Calculated properties

DFT-PBEsol gives the (110) FeMnV2 surface [P4/mmm] (4.0 Å film) (remark: doubtful) a N(E) within ~0.2 eV of E_F of 1.166 states/eV per atom.